Simulation summary

formula & symmetry & system & method & remark & formation energy [eV] \\
\hline
Ge$_3$SiO$_8$ & Immm & neutral vacant Ge site (site 2 of 2), 36-atom cell, from the pure elements & WC & doubtful: it includes the strain energy of another functional's geometry & 10.79 \\
TiS$_2$ & P$\bar{3}$m1 & neutral H interstitial, 27-atom cell, S-rich & LDA & doubtful: it includes the strain energy of another functional's geometry & -0.09 \\